Task: estimate the r2SCAN+rVV10 result for a Hf0.5Zr0.5O2(001) thin-film capacitor (polar Pca2_1 phase) with NbN(001) electrodes at zero bias (short circuit) (8 cation planes thick, ordered alloy, rock-salt NbN strained to fit the film, abrupt single-domain model, polarization counted from cubic fluorite, at the interface that the polarization points toward) (remark: not checked against measurements; the electrode is strained by up to 6.6%; the film became distorted at an interface).
Answer: O(film)–Nb(electrode) contacts per unit interface area 7.6 per nm², shortest distance from a film oxygen atom to an electrode niobium atom 2.07 angstrom, mean contact distance between the film's oxygen and the electrode's niobium atoms 2.09 angstrom, Hf(film)–N(electrode) contacts per unit interface area 3.8 per nm², shortest distance from a film hafnium atom to an electrode nitrogen atom 2.30 angstrom and mean contact distance between the film's hafnium and the electrode's nitrogen atoms 2.32 angstrom